We ran r²SCAN on lanthanum iron indium germanide (La3FeIn3Ge2) (space group P-62m) and found that its indium 5s occupation number per atom is 1.1, its DOS-weighted average of E − EF over occupied In 5s states is -5.66 eV, its indium 5p occupation number per atom is 2.0, its DOS-weighted average of E − EF over occupied In 5p states is -2.69 eV, its germanium 4s occupation number per atom is 1.3 and its DOS-weighted average of E − EF over occupied Ge 4s states is -8.30 eV. When strontium nickel osmium oxide (Sr3NiOs2O9) (space group P-3m1) is calculated with r²SCAN+U, the principal component of the electric field gradient at the osmium site is -1.04 ×10²¹ V/m², the Os quadrupolar asymmetry parameter ηQ is 0.00, the absolute value of the nuclear quadrupole coupling constant of osmium is 21.6 MHz and the maximum osmium nuclear quadrupole resonance (NQR) frequency is 10.8 MHz.